Simulation summary

crystal  case  method  remark  mean length of the stretching bonds [Å]
α-cristobalite SiO2(101) with 4.9 single silanols per nm²  band of the symmetric N-C stretch of CH3 bonded to N (mixed with the torsion of OH bonded to Si; Si-O stretch of OH bonded to Si; the lower in wavenumber of 2 such; one mode per cell) at the reacting site after the step O-H* + SiMe2(NMe2)2 → O-SiMe(NMe2)2* + CH4, 1.6 nm² cell  PBEsol  the product may have lower forms  1.466